| formula | system | method | remark | activation energy Ea (reference: reactants adsorbed separately) [eV] |
|---|---|---|---|---|
| reaction Ru(C2H5)Cp(CO)2* + O* → Ru(CH3CH)Cp(CO)2* + OH* on Ru(10-15) | - | RPBE//rev-vdW-DF2 | - | 2.02 |
| elementary step MoOCl4* + Si* ⟶ MoOCl3* + SiCl* on Si-precovered Mo(110) at 10.7 Si per nm² | 1.12 nm² cell | RPBE//rev-vdW-DF2 | the surface itself rearranges; an adsorbed state may be short-lived; it may split as it lands; a ligand has nearly left the adsorbed molecule; only an estimate, as no saddle converged | 0.59 |